Calculated properties

Y<sub>2</sub>FeZnC (P4/mmm, no. 123)
functional: GGA-PBEsol
remark: without LO-TO splitting
highest phonon wavenumber at q = 0 (without LO–TO splitting): 755 cm-1

Ti<sub>3</sub>MoRu<sub>2</sub> (P4/mmm, no. 123)
functional: PET-OMat-S (machine-learned potential)
remark: without LO-TO splitting
highest phonon wavenumber at q = 0 (without LO–TO splitting): 332 cm-1

ordered In<sub>0.5</sub>Ga<sub>0.5</sub>As<sub>0.75</sub>Sb<sub>0.25</sub> (P3m1, no. 156), biaxially strained by -0.5% in the (0001) plane
functional: PET-OMat-S (machine-learned potential)
remark: without LO-TO splitting
highest phonon wavenumber at q = 0 (without LO–TO splitting): 234 cm-1

Ti<sub>6</sub>HfAl (P-6m2, no. 187), biaxially strained by -0.5% in the (0001) plane
functional: HSE
remark: without LO-TO splitting
highest phonon wavenumber at q = 0 (without LO–TO splitting): 290 cm-1

Cd2Hg2SeTe3 (P3m1)
functional: GGA-PBEsol
remark: without LO-TO splitting
highest phonon wavenumber at q = 0 (without LO–TO splitting): 166 cm-1

Ta2W2Cu (I4/mmm)
functional: vdW-DF2
remark: without LO-TO splitting
highest phonon wavenumber at q = 0 (without LO–TO splitting): 183 cm-1

BaAg2As4 (Fddd), on the lattice of BaAg2P4
functional: GGA-PBEsol
remark: without LO-TO splitting
highest phonon wavenumber at q = 0 (without LO–TO splitting): 239 cm-1

ordered Rb<sub>0.5</sub>Na<sub>0.5</sub>AgSe (P-3m1, no. 164)
functional: PET-MAD-S 1.6 (machine-learned potential)
remark: without LO-TO splitting
highest phonon wavenumber at q = 0 (without LO–TO splitting): 167 cm-1